Computed values

Calculations on Al$_{3}$Bi$_{4}$InK$_{2}$Na$_{2}$Sb$_{12}$ (Pm) with r2SCAN+rVV10 yield a net magnetic moment μ of 0.00 μB per atom.
Calculations on Al$_{3}$B$_{2}$Li$_{5}$Te$_{10}$ (P1) with B3LYP yield a net magnetic moment μ of 0.00 μB per atom.
Calculations on gallogermanate bromide sodalite (BrGa$_{3}$Ge$_{3}$Na$_{4}$O$_{12}$) with r2SCAN meta-GGA yield a net magnetic moment μ of 0.00 μB per atom.
Calculations on BiO$_{2}$Tl (P2/c) with rev-vdW-DF2 yield a net magnetic moment μ of 0.00 μB per atom.